| compound | case | functional | remark | distance from As to P (the 2nd nearest P) [Å] | stretching force constant between As and P (the 2nd nearest P) [eV/Å²] | distance from As to P (the 3rd to 4th nearest P) [Å] | stretching force constant between As and P (the 3rd to 4th nearest P) [eV/Å²] |
|---|---|---|---|---|---|---|---|
| c-BP | As in an interstitial position (Asᵢ), charge +1 | HSE06 | from a small supercell, whose images affect the defect strongly | 2.42 | 6.9 | 2.60 | 3.9 |